Computed values

| compound | symmetry | functional | result |
|---|---|---|---|
| CuZnRhO4 | #74 | r²SCAN+U | V_zz(Cu) -14.7 ×10²¹ V/m²; EFG asymmetry (Cu) 0.06; Cu quadrupolar coupling magnitude 78.0 MHz; Cu NQR frequency ν_NQR (highest line) 39.0 MHz; V_zz(Zn) -0.52 ×10²¹ V/m²; EFG asymmetry (Zn) 0.59 |
| VCr2Ni9 | #123 | r2SCAN meta-GGA | V_zz(V) -0.18 ×10²¹ V/m²; EFG asymmetry (V) 0.00; V quadrupolar coupling magnitude 0.222 MHz; V NQR frequency ν_NQR (highest line) 0.048 MHz; V_zz(Cr) -0.21 ×10²¹ V/m²; EFG asymmetry (Cr) 0.00 |
| ScMg2HfPd4 | #166 | r2SCAN meta-GGA | V_zz(Sc) -0.02 ×10²¹ V/m²; V_zz(Mg) -0.03 ×10²¹ V/m²; V_zz(Hf) 1.15 ×10²¹ V/m²; EFG asymmetry (Hf) 0.00; Hf quadrupolar coupling magnitude 93.5 MHz; Hf NQR frequency ν_NQR (highest line) 20.0 MHz |
| NaYSn2Cl8 | #10 | r²SCAN+rVV10 | V_zz(Na) 0.40 ×10²¹ V/m²; EFG asymmetry (Na) 0.89; Na quadrupolar coupling magnitude 1.00 MHz; Na NQR frequency ν_NQR (highest line) 0.562 MHz; V_zz(Y) 2.25 ×10²¹ V/m²; EFG asymmetry (Y) 0.07 |
| Ba2La2CoW2O12 | #166 | r²SCAN+U | V_zz(Ba) 2.05 ×10²¹ V/m²; EFG asymmetry (Ba) 0.00; Ba quadrupolar coupling magnitude 11.7 MHz; Ba NQR frequency ν_NQR (highest line) 5.86 MHz; V_zz(La) -10.2 ×10²¹ V/m²; EFG asymmetry (La) 0.00 |
| Cr5O2(PO4)2 | P-1 | r²SCAN+U | V_zz(P) 2.97 ×10²¹ V/m²; EFG asymmetry (P) 0.87 |
| BaIn2SnBr6 | #146 | r²SCAN+rVV10 | V_zz(Ba) 4.33 ×10²¹ V/m²; EFG asymmetry (Ba) 0.00; Ba quadrupolar coupling magnitude 24.7 MHz; Ba NQR frequency ν_NQR (highest line) 12.3 MHz; V_zz(Sn) -4.22 ×10²¹ V/m²; EFG asymmetry (Sn) 0.00 |
| Mn2(PO4)F | C2/c | r²SCAN+U | V_zz(P) 0.43 ×10²¹ V/m²; EFG asymmetry (P) 0.72; V_zz(F) 3.05 ×10²¹ V/m²; EFG asymmetry (F) 0.40 |
| Y8C3Se4S | #166 | r2SCAN meta-GGA | V_zz(C) -0.18 ×10²¹ V/m²; EFG asymmetry (C) 0.35; V_zz(S) -0.15 ×10²¹ V/m²; EFG asymmetry (S) 0.00; S quadrupolar coupling magnitude 0.258 MHz; S NQR frequency ν_NQR (highest line) 0.129 MHz |
| Sc3Zn2Ga | #123 | r2SCAN meta-GGA | V_zz(Zn) 0.94 ×10²¹ V/m²; EFG asymmetry (Zn) 0.00; Zn quadrupolar coupling magnitude 2.78 MHz; Zn NQR frequency ν_NQR (highest line) 0.835 MHz; V_zz(Ga) -2.91 ×10²¹ V/m²; EFG asymmetry (Ga) 0.00 |
| Na2Cd(SO4)2 | #15 | r2SCAN meta-GGA | V_zz(Na) 0.59 ×10²¹ V/m²; EFG asymmetry (Na) 0.57; Na quadrupolar coupling magnitude 1.49 MHz; Na NQR frequency ν_NQR (highest line) 0.783 MHz; V_zz(Cd) 8.33 ×10²¹ V/m²; EFG asymmetry (Cd) 0.37 |
| Fr2KGdCl6 | #225 | r²SCAN+rVV10 | V_zz(Fr) 0.00 ×10²¹ V/m²; V_zz(K) 0.00 ×10²¹ V/m²; V_zz(Gd) 0.00 ×10²¹ V/m²; V_zz(Cl) 1.81 ×10²¹ V/m²; EFG asymmetry (Cl) 0.00; Cl quadrupolar coupling magnitude 3.57 MHz |
| double hexagonal close-packed FeH | - | r2SCAN meta-GGA | V_zz(H) 0.03 ×10²¹ V/m² |
| NbFePt3 | #15 | r2SCAN meta-GGA | V_zz(Nb) 3.05 ×10²¹ V/m²; EFG asymmetry (Nb) 0.56; Nb quadrupolar coupling magnitude 23.6 MHz; Nb NQR frequency ν_NQR (highest line) 3.83 MHz; V_zz(Fe) -4.61 ×10²¹ V/m²; EFG asymmetry (Fe) 0.48 |
| Fe2Cr3O12 | #60 | r²SCAN+U | V_zz(Fe) 0.63 ×10²¹ V/m²; EFG asymmetry (Fe) 0.88 |
| TlInGeCl6 | P312 | r²SCAN+rVV10 | V_zz(Ge) 0.59 ×10²¹ V/m²; EFG asymmetry (Ge) 0.00; Ge quadrupolar coupling magnitude 2.79 MHz; Ge NQR frequency ν_NQR (highest line) 0.465 MHz; V_zz(Cl) -9.82 ×10²¹ V/m²; EFG asymmetry (Cl) 0.79 |